Simulation summary

- MgSe (R3m): r²SCAN lattice constant a 4.210 Å, lattice constant c 30.71 Å, density 3.275 g/cm³, mean distance to the nearest neighbour 2.571 Å, shortest distance from Se to its first shell of neighbours 2.569 Å, longest distance from Se to its first shell of neighbours 2.578 Å [experiment: MgSe (rock salt, Fm-3m): density = 4.2 g/cm³]
- MoB (I41/amd): r²SCAN lattice constant a 3.115 Å, lattice constant c 16.97 Å, density 8.613 g/cm³, mean distance to the nearest neighbour 2.090 Å, shortest distance from B to its first shell of neighbours 1.868 Å, longest distance from B to its first shell of neighbours 1.868 Å [experiment: a = 3.1, c = 16.97 Å (tetragonal), density = 8.77 g/cm³ (tetragonal, X-ray density)]
- rhombohedral Ti3S3Se2Te (R3), at p = 2 GPa: r2SCAN+D3(BJ) lattice constant a 6.007 Å, lattice constant c 17.64 Å, density 4.748 g/cm³, mean distance to the nearest neighbour 2.462 Å, shortest distance from Se to its first shell of neighbours 2.553 Å, longest distance from Se to its first shell of neighbours 2.553 Å
- tetragonal LaAu2Zn2 (I4/mmm), uniaxial strain ε = +0.5% along [001]: r²SCAN lattice constant a 4.172 Å, lattice constant c 11.99 Å, density 10.56 g/cm³, mean distance to the nearest neighbour 2.753 Å, shortest distance from La to its first shell of neighbours 3.268 Å, longest distance from La to its first shell of neighbours 3.268 Å